amorphous indium-gallium oxide (3:1 In:Ga), O atom (bonded to 3 In and 1 Ga; 3.06 Å from the defect) at an O vacancy (charge 0; the missing O was bonded to 3 In; nearest metals In at 1.8 Å, In at 2.2 Å, In at 2.3 Å, In at 2.8 Å and Ga at 3.8 Å) by r²SCAN (remark: such values missed their lab check; a learned potential made the glass) => ¹⁷O NMR quadrupolar coupling parameter C_Q -2.94 MHz, EFG asymmetry parameter η 0.61
aqueous reaction HF + H14N6Si4 (SMILES N[Si]1(N)N[SiH2]N[SiH2]N[SiH2]N1) → SiF(NH2)2(NHSiH2NHSiH2NHSiH2NH2), 1 M undissociated species in pure water, implicit solvent only by r²SCAN-D4/SMD//B3LYP-D4 (remark: checked against only a few measurements; the continuum hydrates HF too weakly) => reaction Gibbs energy Δ$_r$G at 25 °C -62.8 kJ mol⁻¹
amorphous In-Ga-Zn oxide (In:Ga:Zn = 1:3:2), O atom (of those within 4 Å) whose 1s level changes most at an O vacancy (charge +2) by r²SCAN with half a core hole (remark: such values missed their lab check; a learned potential made the glass; some sites include a lasting rearrangement of the glass) => mean O K-edge NEXAFS onset of the 3 sites having 1 In, 2 Ga and 1 Zn as bonded neighbours (threshold of 0.25 Mb, spectra broadened by 1 eV and calibrated to the experimental peak of ZnO) 532.37 eV, spectral center of mass of the oxygen K-edge XAS within 528–548 eV, after 1 eV broadening and alignment to the measured ZnO peak, mean over 16 sites 538.88 eV, min E$_{centroid}$ across 16 sites for O K-edge XAS (528–548 eV, 1 eV broadening, calibrated on the measured ZnO peak) 538.44 eV, O K-edge NEXAFS centroid position over 528–548 eV, highest among 16 sites, after broadening by 1 eV and aligning to the peak measured for ZnO 539.35 eV, site-to-site scatter of the normalized first moment of the O K-edge absorption spectrum (1σ, 16 sites) 0.27 eV, O K-edge XANES centroid over 528–548 eV, mean of the 5 sites coordinated to 2 Ga and 1 Zn, with 1 eV broadening and energies calibrated to the measured ZnO peak 538.90 eV
the reaction AlCl2* → AlCl* + Cl* on Mo(110) by optB88-vdW//rev-vdW-DF2 (remark: this method puts whole depositions too far uphill) => reaction energy E$_{rxn}$, non-interacting separate adsorbates -0.64 eV
NH$_3$(ads) on Ir(111), simulation cell of 1.03 nm² in the surface plane by RPBE//rev-vdW-DF2 (remark: at best metastable in rev-vdW-DF2) => average chemisorption or physisorption energy per adsorbate at 6.8 per nm², negative if bound -0.04 eV
gas-phase reaction Al(CH3)3 + SiCl(OSiH3)3 → Al(CH3)2Cl + Si(CH3)(OSiH3)3, second reactant: a molecular model of a chloride; surface modeled: silica by r²SCAN-D4//ωB97X-D3(BJ) (remark: not checked against measurements) => H(TS) − H(separated reactants) at 298 K on the singlet (S = 0) surface 61.3 kJ mol⁻¹
amorphous 5:1:6 indium-gallium-zinc oxide, In atom (neighbours O at 2.05, 2.13, 2.18, 2.20 and 2.27 Å; H at 2.09 Å; nearest metal Zn at 3.02 Å; 2.09 Å from the defect) at interstitial H (charge 0; as H on metal; nearest metals Zn at 1.8 Å, Zn at 1.9 Å, In at 2.1 Å, Zn at 2.1 Å and In at 3.2 Å) by HSE06 on r²SCAN geometries (remark: a learned potential made the glass; the structure isn't a minimum in HSE06; this form is never the stable one in HSE06) => l = 0 component of the spin population in the atom's PAW augmentation sphere -0.005 electrons, spin-up minus spin-down p occupancy of the atom's PAW sphere -0.002 electrons, d contribution to the atomic spin moment inside the PAW sphere 0.011 electrons
N_O in amorphous Ga-Zn oxide (Ga:Zn = 5:1), O site, first coordination shell in the undefected structure: 3 Ga at 1.85, 1.85, 1.89 Å by DD-PBE0 (remark: a learned potential made the glass; not checked against measurements, and a related check on crystals missed; one site in one model) => O-vacancy filling reaction energy vs. ½N$_2$ (q$_{empty}$ = 0, q$_{filled}$ = -1, E$_F$ at CBM, favorable below zero) -1.42 eV, O-vacancy filling reaction energy vs. ½N$_2$ (q$_{empty}$ = +2, q$_{filled}$ = -1, E$_F$ at CBM, favorable below zero) -2.76 eV
amorphous 2:1:2 indium-gallium-zinc oxide, O atom (bonded to 2 In and 1 Zn; to 3 In and 1 Zn without the defect; 3.86 Å from the defect) at an O vacancy holding one H (charge +1; as H on metal; the missing O was bonded to 1 In, 1 Ga and 2 Zn; nearest metals Zn at 2.0 Å, Zn at 2.0 Å, Ga at 2.2 Å, In at 2.9 Å and Zn at 3.1 Å) by HSE06 on r²SCAN geometries (remark: such values missed their lab check; a learned potential made the glass; includes a lasting rearrangement of the glass) => ¹⁷O NMR quadrupolar coupling parameter C_Q 5.04 MHz
the gas-phase ion-pair formation e⁻ + TiCp(NH2)2 → TiCp(NH2)⁺ + NH2⁻ + e⁻ by ωB97M-V//ωB97X-D3(BJ) (remark: not checked against measurements) => thermodynamic threshold energy at 0 K 9.19 eV
Si-terminated HfSi(210) (lattice constants b < c < a) with adsorbed CHCHCHC by optB88-vdW//rev-vdW-DF2 (remark: the same calculation in rev-vdW-DF2 missed its lab check) => E$_f$ (vs. CH$_4$(g), H$_2$(g)) 4.08 eV
aqueous-phase hydrolysis by H2O of the Si–N bond of the SiO_xN_y model cluster Si(NHSiH$_3$)(OSiH$_3$)(OH)-NHSiH$_3$, extra explicit H2O: 3, medium: pure water, mechanism: associative by LC-ωPBE-D3(BJ)/SMD//B3LYP-D4 (remark: this method missed its lab check) => complexation free energy at 25 °C (reactant complex minus separated reactants) 16.3 kJ mol⁻¹, relative free energy ΔG of the adduct IM1 at 25 °C (separated reactants taken as zero) 84.6 kJ mol⁻¹, free energy of intermediate 2 (an adduct) with respect to the isolated reactants at 25 °C 27.5 kJ mol⁻¹, relative Gibbs energy of the post-reaction complex (25 °C, separated reactants as zero) -9.8 kJ mol⁻¹
β-Si3N4(0001) with 6.0 Cl and 6.0 NH per nm², recoil ejection of NH from the surface, kick along the outward normal to the group NH as a whole, which has 2 N-Si bonds to the surface and whose N lies 1.88 Å below the highest atom, 1.50 nm² cell at 0 K by r²SCAN molecular dynamics (remark: not checked against measurements) => estimated residual outward kinetic energy of NH after escape, for a recoil energy of 11.86 eV 0.14 eV, estimated residual outward kinetic energy of NH after escape, for a recoil energy of 12.23 eV 0.60 eV, estimated residual outward kinetic energy of NH after escape, for a recoil energy of 13.31 eV 3.44 eV
polar orthorhombic (Pca21) ZrO2 with La on 6.25% of the cation sites and compensating vacancies on 1.56% of the O sites, with the dopants filling adjacent cation planes in turn, normal to the polar phase's c axis, stress-free, Zr30La2O63 cell by r²SCAN+rVV10 (remark: not checked against measurements) => cell parameter a 5.285 Å, b lattice parameter 5.101 Å, c lattice parameter 5.123 Å
S on the Ni site at the coincidence interface between NiAl(110) and Si-terminated 3C-SiC(111), one impurity atom per 1.16 nm², near-coincidence match of 10:14 surface cells, in-plane rotation 10.9°, misfit accommodated by straining SiC 1.4% and -0.6% by r²SCAN (remark: not checked against measurements; an idealized interface, with no sites tried inside the SiC; includes a transfer of charge that parted faces wouldn't have) => surface segregation energy from a substitutional site in bulk NiAl to the SiC fracture surface (negative if favorable) -4.16 eV
ZnTe in F-43m, H migration by the interstitial mechanism, path: the lowest for long-range travel, charge +1 by HSE (remark: a rival form or path lies close; not checked against measurements) => lowest eigenvalue of the saddle-point elastic dipole tensor relative to the orientation-averaged ground state (positive for lattice expansion) -5.2 eV, second-largest eigenvalue of the migration dipole tensor P$_{sad}$ − ⟨P$_{gs}$⟩, ground state averaged over its orientations, positive sign for dilation -1.0 eV, highest principal value of the activation elastic dipole tensor (saddle point minus orientation-averaged ground state, positive for expansion) -1.0 eV